DFT results

With HSE06, we obtain for In4SbAs3 (P-43m) (remark: doubtful: it includes the strain energy of another functional's geometry) an energy of mixing from InAs and InSb in the F-43m structure of 17.92 meV/atom.